First-principles data

At the r2SCAN+rVV10 level, diethylzinc adsorbed on a full inhibitor layer of butanethiol (bound by BuSH + OH* → C4H9S* + H2O; 3.3 per nm²), less one molecule per cell, on amorphous HfO2 with 6.7×10¹⁴ OH/cm² (1.19 nm² cell) (remark: not checked against measurements; one patch of a glass that a learned potential made) shows an adsorption energy for molecular (undissociated) adsorption, negative if favourable of -0.77 eV. According to RPBE//r2SCAN+rVV10, H2 adsorbed on a full inhibitor layer of HCOOH (bound by HCOOH → CHO2* + ½ H2; 7.4 per nm²) on clean W(110) surface (1.48 nm² cell) (remark: r2SCAN+rVV10 missed its lab check on layers' densities and losses) has an adsorption energy for molecular (undissociated) adsorption, negative if favourable of 0.04 eV. At the r2SCAN+rVV10 level, bis(cyclopentadienyl)nickel adsorbed on a full inhibitor layer of aniline (bound by aniline → C6H6N* + ½ H2; 4.5 per nm²), less one molecule per cell, on bare (100) face of TiN (1.78 nm² cell) (remark: not checked against measurements) shows an adsorption energy for molecular (undissociated) adsorption, negative if favourable of -0.69 eV. At the r2SCAN+rVV10 level, dicobalt hexacarbonyl tert-butylacetylene adsorbed on a full inhibitor layer of aniline (bound by aniline → C6H6N* + ½ H2; 1.9 per nm²), less one molecule per cell, on clean Ru(0001) surface (1.57 nm² cell) (remark: not checked against measurements) shows an adsorption energy for molecular (undissociated) adsorption, negative if favourable of -7.54 eV. At the r2SCAN+rVV10 level, dicobalt hexacarbonyl tert-butylacetylene adsorbed on a full inhibitor layer of (dimethylamino)trimethylsilane (bound by SiMe3(NMe2) + H* → SiC3H9* + C2H7N; 2.8 per nm²) on amorphous SiO2 with 4.1×10¹⁴ OH/cm² (1.45 nm² cell) (remark: not checked against measurements; one patch of a glass that a learned potential made; the slab has a lower form) shows an adsorption energy for molecular (undissociated) adsorption, negative if favourable of -0.63 eV. At the optB88-vdW//r2SCAN+rVV10 level, H2O adsorbed on a full inhibitor layer of benzenethiol (bound by PhSH → C6H5S* + ½ H2; 5.4 per nm²) on bare Cu(111) (1.48 nm² cell) (remark: r2SCAN+rVV10 missed its lab check on layers' densities and losses; includes a rearrangement of the surface) shows an adsorption energy for molecular (undissociated) adsorption, negative if favourable of 0.11 eV.